DFT results

With r2SCAN+rVV10, we obtain for the 121Sb nuclear gamma resonance (NGR) spectrum of CsRb2SbBr6 (space group P21/c) an isomeric shift of Sb referred to InSb of -9.85 mm/s, a Sb Mössbauer quadrupole coupling constant e²qQ of 0.99 mm/s, a main component V_zz of the EFG tensor at Sb of -2.26 ×10²¹ V/m² and a η_Q(Sb) of 0.54. Calculations on the 121Sb Mössbauer spectrum of NbGaSb (space group P4/nmm) with r2SCAN yield an isomeric shift of Sb referred to InSb of 0.72 mm/s, a Sb Mössbauer quadrupole coupling constant e²qQ of -3.52 mm/s, a main component V_zz of the EFG tensor at Sb of 8.02 ×10²¹ V/m² and a η_Q(Sb) of 0.00. With r2SCAN, we obtain for the 121Sb nuclear gamma resonance (NGR) spectrum of SrPdCuSb2 (space group I-4m2) an isomeric shift of Sb referred to InSb of 0.84 mm/s, a Sb Mössbauer quadrupole coupling constant e²qQ of -9.85 mm/s, a main component V_zz of the EFG tensor at Sb of 22.5 ×10²¹ V/m² and a η_Q(Sb) of 0.01. Calculations on the 121Sb nuclear gamma resonance (NGR) spectrum of YAg2SbS4 (space group P2/m) with r2SCAN yield an isomeric shift of Sb referred to InSb of -8.37 mm/s, a Sb Mössbauer quadrupole coupling constant e²qQ of -0.50 mm/s, a main component V_zz of the EFG tensor at Sb of 1.14 ×10²¹ V/m² and a η_Q(Sb) of 0.88. With r2SCAN+rVV10, we obtain for the 121Sb Mössbauer spectrum of Bi3Sb2Te2 (space group C2/m) an isomeric shift of Sb referred to InSb of -1.57 mm/s, a Sb Mössbauer quadrupole coupling constant e²qQ of -5.28 mm/s, a main component V_zz of the EFG tensor at Sb of 12.0 ×10²¹ V/m² and a η_Q(Sb) of 0.38. With r2SCAN, we obtain for the 121Sb nuclear gamma resonance (NGR) spectrum of MgRhPdSb (space group F-43m) an isomeric shift of Sb referred to InSb of 2.45 mm/s and a Sb Mössbauer quadrupole coupling constant e²qQ of 0.00 mm/s. Calculations on the 121Sb nuclear gamma resonance (NGR) spectrum of La4CoBiSb (space group Cmcm) with r2SCAN+rVV10 yield an isomeric shift of Sb referred to InSb of 1.33 mm/s, a Sb Mössbauer quadrupole coupling constant e²qQ of 1.16 mm/s, a main component V_zz of the EFG tensor at Sb of -2.65 ×10²¹ V/m² and a η_Q(Sb) of 0.11. Calculations on the 121Sb nuclear gamma resonance (NGR) spectrum of CsK2Sb2Br9 (space group P-3m1) with r2SCAN+rVV10 yield an isomeric shift of Sb referred to InSb of -8.69 mm/s, a Sb Mössbauer quadrupole coupling constant e²qQ of 1.71 mm/s, a main component V_zz of the EFG tensor at Sb of -3.90 ×10²¹ V/m² and a η_Q(Sb) of 0.00. Calculations on the 121Sb nuclear gamma resonance (NGR) spectrum of CaSb2O4 (space group P42/mbc) with r2SCAN yield an isomeric shift of Sb referred to InSb of -2.61 mm/s, a Sb Mössbauer quadrupole coupling constant e²qQ of 17.07 mm/s, a main component V_zz of the EFG tensor at Sb of -38.9 ×10²¹ V/m² and a η_Q(Sb) of 0.10. Calculations on the 121Sb Mössbauer spectrum of Rb3ScSb2Te6 (space group C2/m) with r2SCAN+rVV10 yield an isomeric shift of Sb referred to InSb of -7.09 mm/s, a Sb Mössbauer quadrupole coupling constant e²qQ of 0.33 mm/s, a main component V_zz of the EFG tensor at Sb of -0.75 ×10²¹ V/m² and a η_Q(Sb) of 0.09. Calculations on the 121Sb nuclear gamma resonance (NGR) spectrum of SrAl2Sb2O7 (space group R32) with r2SCAN yield an isomeric shift of Sb referred to InSb of -1.88 mm/s, a Sb Mössbauer quadrupole coupling constant e²qQ of 15.15 mm/s, a main component V_zz of the EFG tensor at Sb of -34.6 ×10²¹ V/m² and a η_Q(Sb) of 0.00. With r2SCAN, we obtain for the 121Sb nuclear gamma resonance (NGR) spectrum of Li3NpSb2Se6 (space group C2/m) an isomeric shift of Sb referred to InSb of -8.31 mm/s, a Sb Mössbauer quadrupole coupling constant e²qQ of 0.55 mm/s, a main component V_zz of the EFG tensor at Sb of -1.25 ×10²¹ V/m² and a η_Q(Sb) of 0.12. With r2SCAN+rVV10, we obtain for the 121Sb Mössbauer spectrum of Cs4CdSb2 (space group R-3m) an isomeric shift of Sb referred to InSb of 0.43 mm/s, a Sb Mössbauer quadrupole coupling constant e²qQ of -7.22 mm/s, a main component V_zz of the EFG tensor at Sb of 16.5 ×10²¹ V/m² and a η_Q(Sb) of 0.00. Calculations on the 121Sb nuclear gamma resonance (NGR) spectrum of TiZnSb (space group P4/nmm) with r2SCAN yield an isomeric shift of Sb referred to InSb of 0.80 mm/s, a Sb Mössbauer quadrupole coupling constant e²qQ of 4.77 mm/s, a main component V_zz of the EFG tensor at Sb of -10.9 ×10²¹ V/m² and a η_Q(Sb) of 0.00. Calculations on the 121Sb nuclear gamma resonance (NGR) spectrum of BaSnSb (space group P-6m2) with r2SCAN+rVV10 yield an isomeric shift of Sb referred to InSb of -1.60 mm/s, a Sb Mössbauer quadrupole coupling constant e²qQ of 9.91 mm/s, a main component V_zz of the EFG tensor at Sb of -22.6 ×10²¹ V/m² and a η_Q(Sb) of 0.00. With r2SCAN+rVV10, we obtain for the 121Sb Mössbauer spectrum of Cs3Sb2I6Br3 (space group P-3m1) an isomeric shift of Sb referred to InSb of -7.94 mm/s, a Sb Mössbauer quadrupole coupling constant e²qQ of 1.53 mm/s, a main component V_zz of the EFG tensor at Sb of -3.50 ×10²¹ V/m² and a η_Q(Sb) of 0.00.